First-principles data

At the r2SCAN+rVV10 level, Ge2MnTe4 (space group R-3m, No. 166) shows a formation energy from the elements of -0.21 eV per atom. At the PET-OMat-S (machine-learned potential) level, BeHg3S4 (space group P-43m, No. 215) ((001) biaxial strain, ε = +1.2%) shows a V/N of 23.3 Å³ per atom.